First-principles data

r2SCAN predicts that a Co dopant on a Cu site (Co_Cu) in NiCu2Sn4 (R-3m) (1 in 8) has a unit-cell parameter a of 4.192 Å, a lattice parameter c of 26.47 Å, an avg. dopant–NN distance (8 neighbors) of 2.640 Å and a per-atom volume change ΔV/V0 of -1.243 %.